B2 MoW; the Boltzmann equation for a metal (r²SCAN, scaled by Ziman's formula, with PBEsol's spin-orbit correction); r2SCAN Ziman electron-phonon resistivity at 77 K, SOC-corrected where applicable 0.81 μΩ·cm
HfN2Ti3 [Amm2]; the Boltzmann equation for a metal (r²SCAN, scaled by Ziman's formula, with PBEsol's spin-orbit correction); r2SCAN Ziman electron-phonon resistivity at 77 K, SOC-corrected where applicable 2.30 μΩ·cm
HfNTa [P3m1], spin-orbit: if heavy; the Boltzmann equation for a metal (r²SCAN, scaled by Ziman's formula, with PBEsol's spin-orbit correction); r2SCAN Ziman electron-phonon resistivity at 77 K, SOC-corrected where applicable 2.66 μΩ·cm
Sn2S3 [P-3m1]; the Boltzmann equation for a metal (r²SCAN, scaled by Ziman's formula, with PBEsol's spin-orbit correction); r2SCAN Ziman electron-phonon resistivity at 77 K, SOC-corrected where applicable 33.46 μΩ·cm
PtBe2 [Fddd]; the Boltzmann equation for a metal (r²SCAN, scaled by Ziman's formula, with PBEsol's spin-orbit correction); r2SCAN Ziman electron-phonon resistivity at 77 K, SOC-corrected where applicable 2.02 μΩ·cm
BaAgInSn2 [I4mm]; the Boltzmann equation for a metal (r²SCAN, scaled by Ziman's formula, with PBEsol's spin-orbit correction); r2SCAN Ziman electron-phonon resistivity at 77 K, SOC-corrected where applicable 5.13 μΩ·cm
W [Im-3m]; the Boltzmann equation for a metal (r²SCAN, scaled by Ziman's formula, with PBEsol's spin-orbit correction); r2SCAN Ziman electron-phonon resistivity at 77 K, SOC-corrected where applicable 0.68 μΩ·cm
SiTa2 [I4/mcm]; the Boltzmann equation for a metal (r²SCAN, scaled by Ziman's formula, with PBEsol's spin-orbit correction); r2SCAN Ziman electron-phonon resistivity at 77 K, SOC-corrected where applicable 6.51 μΩ·cm
Nb5W [Cmmm]; the Boltzmann equation for a metal (r²SCAN, scaled by Ziman's formula, with PBEsol's spin-orbit correction); r2SCAN Ziman electron-phonon resistivity at 77 K, SOC-corrected where applicable 3.03 μΩ·cm
Ta3Te2 [I4/mmm]; the Boltzmann equation for a metal (r²SCAN, scaled by Ziman's formula, with PBEsol's spin-orbit correction); r2SCAN Ziman electron-phonon resistivity at 77 K, SOC-corrected where applicable 8.47 μΩ·cm
CSnTiV [P-3m1]; the Boltzmann equation for a metal (r²SCAN, scaled by Ziman's formula, with PBEsol's spin-orbit correction); r2SCAN Ziman electron-phonon resistivity at 77 K, SOC-corrected where applicable 2.23 μΩ·cm
β-BW; the Boltzmann equation for a metal (r²SCAN, scaled by Ziman's formula, with PBEsol's spin-orbit correction); r2SCAN Ziman electron-phonon resistivity at 77 K, SOC-corrected where applicable 1.88 μΩ·cm
Nb5W3 [P4/mmm]; the Boltzmann equation for a metal (r²SCAN, scaled by Ziman's formula, with PBEsol's spin-orbit correction); r2SCAN Ziman electron-phonon resistivity at 77 K, SOC-corrected where applicable 1.56 μΩ·cm
GeLa4Te3 [I4/mmm]; the Boltzmann equation for a metal (r²SCAN, scaled by Ziman's formula, with PBEsol's spin-orbit correction); r2SCAN Ziman electron-phonon resistivity at 77 K, SOC-corrected where applicable 5.81 μΩ·cm
CHf6 [R-3], spin-orbit: if heavy; the Boltzmann equation for a metal (r²SCAN, scaled by Ziman's formula, with PBEsol's spin-orbit correction); r2SCAN Ziman electron-phonon resistivity at 77 K, SOC-corrected where applicable 22.44 μΩ·cm
Hf3Ru2 [I4/mmm], spin-orbit: if heavy; the Boltzmann equation for a metal (r²SCAN, scaled by Ziman's formula, with PBEsol's spin-orbit correction); r2SCAN Ziman electron-phonon resistivity at 77 K, SOC-corrected where applicable 3.26 μΩ·cm